wurtzite aluminum nitride (space group P63mc), carbon–zirconium complex (C_N–Zr_Al), charge +1, spin 1/2, about C3v symmetry, nucleus: Al with 4 N at 1.89 to 1.90 Å, 2.87 Å from the atom with the most spin | HSE06 (remark: the isotropic part lacks core polarization) | smallest-magnitude principal value of the ²⁷Al hyperfine tensor 5.95 MHz | aluminum-27 A-tensor principal value ranked second by magnitude 5.95 MHz | principal ²⁷Al hyperfine coupling of largest magnitude 6.97 MHz
surface-fluorinated monoclinic ZrO2(-111) (F coverage: 18.0 atoms/nm²), ligand transfer F* + CCl4 → Cl* + CFCl3, which hands Cl to a top Zr atom (originally bonded to 5 F and 3 O), in-plane supercell area: 1.33 nm2 | rev-vdW-DF2//r2SCAN+rVV10 (remark: r2SCAN+rVV10 missed its lab check on barriers; other bonds change too; the product has a lower form; the saddle may be that of another motion; the starting site has a lower form; the surface is metastable, as it has a lower form) | overall energy barrier, desorption included (largest energy rise from any state to any later state) 1.36 eV
bare Ge(100), with buckled dimers (p(2×2)), band of the Ge-O stretch of O bonded to Ge and Mo (one mode per cell) at the reacting site after the step MoO2Cl* → MoO2* + Cl* (earlier: MoO2Cl2 dissociates at its bond to Cl), 1.3 nm² cell | r2SCAN+rVV10 (remark: not checked against measurements; the product may have lower forms) | IR band intensity per simulation cell (electric field along the surface normal) 13 km/mol
rhombohedral perovskite lanthanum aluminate, iron on the aluminum site (Fe_Al), total magnetic moment 3 μB for q = +2 and 2 μB for q = +1 | HSE06 (remark: the spin is unsure; such values missed their lab check) | spectral width of the emission at T = 0 K (e⁻ capture, initial q = +2) 0.47 eV
amorphous SrTiO3, reaction Sr-O + NH3 → Sr-NH2 + H-O of one molecule with one Sr-O bond, at one 2.41 Å bond picked for a low transition state, with the attacked Sr bonded to 7 O, and the leaving O to 2 Ti and 1 Sr at angles of 106° and 159° to the bond | r2SCAN+rVV10 (remark: a learned potential made the glass; other bonds change too) | zero-point energy correction to the pre-reaction complex energy (relative to the free gas and the empty glass) 0.15 eV
4H-SiC (space group P63mc), Er on Si's site, 4H polytype, quasi-cubic (k) Si site, charge +1, 2 unpaired electrons | r2SCAN + T-matrix (remark: not checked against measurements; the defect's scattering is probably a little low; a charged defect's resonance can depend on the cell's size; leaves out scattering by the defect's spin or reorientation; rough, as its electronic state depends on the k-points; sensitive to a small gap between the defect's levels) | f_res,min from the phonon scattering phase shifts, sharp or broad resonance 2.6 THz
gas-phase dissociative electron attachment e⁻ + PtMe3(NH2) → PtMe3⁻ + NH2 | PBE0-D3(BJ)//ωB97X-D3(BJ) (remark: not checked against measurements) | E_th (thermochemical, 0 K) 0.64 eV
(2×1) Si0.5Ge0.5(100) with one hydrogen atom chemisorbed on each atom of the surface dimers, etch step (*Ge)2(*SiH)Ge• + SF6(g) → (*Ge)2(*SiH)GeF + SF5(g) (the dangling bond taking F from SF6), lateral cell size: 1.22 nm² | r2SCAN+rVV10 (remark: one random arrangement of the alloy) | Ge-F distance at the transition state (a bond that the reaction forms) 2.33 Å | fluorine–sulfur separation in the transition state for the bond that breaks 1.78 Å | ν_imag(TS) (lower bound) 429 cm⁻¹
monoclinic HfO2 (space group P21/c), In on Hf's site next to interstitial Cu, charge -1, spin 1/2, about C1 symmetry, nucleus: In with 7 O at 2.16 to 2.34 Å and 1 Cu at 2.58 Å, part of the defect, 2.58 Å from the atom with the most spin | HSE06 (remark: this charge is never the stable one; the isotropic part lacks core polarization) | A(¹¹⁵In) principal value (smallest in magnitude) 16.9 MHz | principal ¹¹⁵In hyperfine coupling constant of intermediate magnitude 18.2 MHz | largest-magnitude principal value of the ¹¹⁵In hyperfine tensor 18.8 MHz
hexagonal gallium nitride, magnesium–zinc complex (Mg_Ga–Zn_Ga), charge 0, spin 1, about Cs symmetry, nucleus: Ga with 4 N at 1.94 to 1.95 Å, 4.91 Å from the atom with the most spin, mean of 2 alike | PBEsol on HSE06 geometries (remark: probably depends on the cell's size; not a gapped ground state in this method; the isotropic part lacks core polarization) | A_iso(⁶⁹Ga) -14.2 MHz | axial hyperfine coupling constant b of ⁶⁹Ga (with A∥ = a + 2b) 1.00 MHz
excess hydrogen atom in a-Ta50Si20N30, in one cell, at the highest saddle of the easiest endless path, with nearby atoms Si 1.74, Ta 1.89, Si 2.03 Å away, without zero-point energy | RPBE on rescaled r2SCAN geometries (remark: not checked against measurements; for H in metallic glasses such barriers are mostly above the measured ones; a learned potential made the glass) | E_a for permeation from H2(g) per atom 0.98 eV | diffusivity activation energy (E_a) 1.06 eV
C (space group Fd-3m), In on C's site, charge -1 | r2SCAN + T-matrix (remark: not checked against measurements) | f_res,min from the phonon scattering phase shifts, sharp or broad resonance 6.2 THz